rVV10 gives PNO (space group Cc) a volume of 12.6 Å^3/atom.